At the PBEsol on r2SCAN geometries level, Zn-for-Ta substitution in amorphous Ta₄N (mean over sites) (remark: not checked against measurements; a learned potential made the glass; sites were chosen for an easy hop of the host's atom) shows a binding energy to a neighbouring Ta vacancy (positive if they attract) of 0.01 eV, a barrier to hop into a neighbouring Ta vacancy of 0.39 eV and an activation energy of the vacancy hop relative to Ta's own (barrier difference less binding) of -0.39 eV.
According to RPBE on r2SCAN geometries, Ge-for-Ta substitution in amorphous Ta₅₀N₃₂O₁₈ (mean over sites) (remark: not checked against measurements; a learned potential made the glass; some hops differ from the host atom's; only 2 sites gave a value; sites were chosen for an easy hop of the host's atom) has a binding energy to a neighbouring Ta vacancy (positive if they attract) of -0.38 eV and an activation energy of the vacancy hop relative to Ta's own (barrier difference less binding) of 0.18 eV.